At the r2SCAN level, a neutral vacancy on the As sublattice (site 5 of 5) in rhombohedral In₈P₃As₅ (R3m, No. 160) (supercell size: 48 atoms) (remark: doubtful) shows a total spin magnetic moment of the cell of 0.333 Bohr magnetons and a highest spin moment of any atom of 0.045 Bohr magnetons.
According to AM05, a neutral vacancy on the S sublattice (site 2 of 2) in rhombohedral CsScS₂ (R3m, No. 160) (supercell size: 28 atoms) (remark: doubtful: the moment doesn't fit the electron count, so bands are partly filled on this k-mesh) has a total spin magnetic moment of the cell of 1.11 Bohr magnetons and a highest spin moment of any atom of 0.093 Bohr magnetons.
At the PBEsol level, Si-site Ga in gittinsite (CaZrSi₂O₇) (site fraction 1/6) shows a total spin magnetic moment of the cell of 1 Bohr magnetons and a highest spin moment of any atom of 0.190 Bohr magnetons.
At the optB88-vdW level, Zr-site Rh in zircon (ZrSiO₄) (site fraction 1/6) (remark: doubtful: the moment doesn't fit the electron count, so bands are partly filled on this k-mesh) shows a total spin magnetic moment of the cell of 3.222 Bohr magnetons and a highest spin moment of any atom of 1.953 Bohr magnetons.
According to r2SCAN+D3(BJ)-ATM, Si-site Cu (site 5 of 8) in 24R-silicon carbide (x_Cu = 12.5%) (remark: doubtful) has a total spin magnetic moment of the cell of 0.120 Bohr magnetons and a highest spin moment of any atom of 0.042 Bohr magnetons.
At the r2SCAN+rVV10 level, a neutral Mo-on-Te antisite (site 2 of 4) in hexagonal molybdenum ditelluride (P6̄m2, No. 187) (supercell size: 48 atoms) (remark: doubtful) shows a total spin magnetic moment of the cell of 0.125 Bohr magnetons and a highest spin moment of any atom of 0.070 Bohr magnetons.
At the LDA+U level, Fe-site Co in orthorhombic CsFeF₄ (Pbcm, No. 57) (x_Co = 25%) (remark: not the ground state) shows a total spin magnetic moment of the cell of 19 Bohr magnetons and a highest spin moment of any atom of 4.332 Bohr magnetons.
According to r2SCAN, As-site Si in rhombohedral ScAsO₃ (R3m, No. 160) (site fraction 1/7) has a total spin magnetic moment of the cell of 1 Bohr magnetons and a highest spin moment of any atom of 0.291 Bohr magnetons.
According to PBEsol+SOC, a neutral vacancy on the Li sublattice (site 5 of 5) in monoclinic Li₈TeSe₃O₁₆ (P2, No. 3) (supercell size: 28 atoms) has a total spin magnetic moment of the cell of 1 Bohr magnetons and a magnitude of the largest atomic orbital magnetic moment of 0.003 Bohr magnetons.
According to PBEsol, N-site Si in cubic ZnN₂O₆ (Pa3̄, No. 205) (site fraction 1/8) has a total spin magnetic moment of the cell of 0.995 Bohr magnetons and a highest spin moment of any atom of 0.111 Bohr magnetons.
At the LDA level, Sb-site Ge in orthorhombic Na₄Ag₂PSb (Amm2, No. 38) (site fraction 1/4) (remark: doubtful: the moment doesn't fit the electron count, so bands are partly filled on this k-mesh) shows a total spin magnetic moment of the cell of 0.815 Bohr magnetons and a highest spin moment of any atom of 0.403 Bohr magnetons.
At the r2SCAN level, Mo substituting for In in InNbO4 (P2/c) (1 in 4) shows a total spin magnetic moment of the cell of 3 Bohr magnetons.